{"compound": "Ta4NbPt", "space_group": "Amm2", "method": "GGA-PBEsol", "remark": "doubtful: the cell and its end members may not have kept one structure", "energy of mixing from Nb5Pt and Ta5Pt in the Cmmm structure [meV/atom]": -11.86}